Computed values

| Formula | Symmetry | Case | Functional | Remark | Result |
|---|---|---|---|---|---|
| AlAuPt | Cmmm | SL with (m, n) = (1, 1) | optPBE-vdW | - | DOS within ~0.4 eV of E<sub>F</sub> 0.330 states/eV per atom |
| Ca<sub>3</sub>OSn<sub>2</sub>Sr<sub>3</sub> | P-3m1 | SL with (m, n) = (2, 2) | SOGGA | doubtful: the average over energy may be far from the value at the Fermi level itself, and can even change the other way | DOS within ~0.4 eV of E<sub>F</sub> 0.338 states/eV per atom |
| AuSrZn | Pnma | - | MGGAC | - | DOS within ~0.4 eV of E<sub>F</sub> 0.563 states/eV per atom |
| AlAu<sub>4</sub>GaMg<sub>2</sub> | P-6m2 | SL with (m, n) = (2, 2) | DFT-PBEsol | - | formation enthalpy -0.51 eV atom⁻¹ |
| CoCuNiSn | Amm2 | SL with (m, n) = (1, 1) | DFT-PBEsol | - | formation enthalpy -0.05 eV atom⁻¹ |
| Co<sub>2</sub>Fe<sub>4</sub>MnNi | Pmmm | SL with (m, n) = (1, 1) | SevenNet-l3i5 (machine-learned potential) | doubtful: it relaxed to a cell whose proportions differ from the given one's by over 8% | bulk elastic modulus 245 GPa |
| Mo<sub>2</sub>NbSi<sub>2</sub>Zr | Pmn2<sub>1</sub> | - | DFT-r2SCAN | - | formation enthalpy -0.65 eV atom⁻¹ |
| N<sub>2</sub>ScTa | R3m | - | vdW-DF3-opt1 | doubtful: it includes the strain energy of another functional's geometry | formation enthalpy -1.87 eV atom⁻¹ |
| Ba2ScBiN6 | P4/mmm | 1 + 1 superlattice | HISS | doubtful: the cells may be in different spin or electronic states, so their differences needn't come from the stated change | volume per atom 15.9 Å³ per atom |
| Si | P43212 | - | HSE06+BSE | - | optical transition energy (median) 3.158 eV |
| SrCaAu2Zn2 | P21/c | 2 + 2 superlattice | DFT-PBEsol | - | calculated VBM–CBM gap 0.00 eV |
| AlCo<sub>2</sub>FeGaHfIr<sub>2</sub> | P-4m2 | SL with (m, n) = (1, 1) | HSEsol | - | calculated VBM–CBM gap 0.00 eV |
| Zr2HfTiSi4 | Pm | 1 + 1 superlattice | PET-MAD-S 1.6 (machine-learned potential) | - | bulk elastic modulus 134 GPa |
| Sr2FeCuO4 | Amm2 | 1 + 1 superlattice | SCAN+rVV10 | - | total magnetic moment per atom 0.54 Bohr magnetons per atom |
| Al<sub>2</sub>PdPtY<sub>4</sub> | Pmm2 | SL with (m, n) = (2, 2) | r2SCAN+rVV10 | - | calculated VBM–CBM gap 0.00 eV |
| HfTiPd6 | P4/mmm | 2 + 2 superlattice | DFT-HSE06 | - | calculated VBM–CBM gap 0.00 eV |